DFT results

## CuPbSiP3 (Cm)
r²SCAN results
density of states within about 0.4 eV of the Fermi level: 0.196 states/eV per atom

## Ba2LuWO6 (C2/m), on the lattice of Ca2LuWO6
HSE06 results
calculated band gap: 0.0 eV

## MgHg5Se2Te4 (P3m1)
PBEsol results
remark: doubtful
lattice constant c: 22.14 Å

## trigonal CsGeO₆Cl (P312)
LDA results
formation energy: -0.9 eV/atom